Computed values

Formula	Space group	Case	Functional	Remark	Result
S substituting for Al at the coincidence interface of NiAl(110) with bcc Ta(110)	-	one solute atom per 0.70 nm², matched at 2:3 surface cells, rotated by 0°, Ta strained by 0.1% and 0.1%	r²SCAN	this method missed its lab check; an idealized interface, with no sites tried inside the Ta; the conductor would break within itself first	Rice-Wang change in the work of separation per solute atom (negative if embrittling) (solute on the Ta fracture surface) -2.15 eV; change in the work of separation per area (solute on the Ta fracture surface) -0.50 J/m²
wurtzite gallium(III) nitride	P63mc, No. 186	substitutional chromium on the gallium site, net spin 3 μB at charge 0 and 4 μB at charge -1	DD-r²SCAN	-	transition level above valence band (0/-1) 3.24 eV; transition level below conduction band (0/-1) 0.45 eV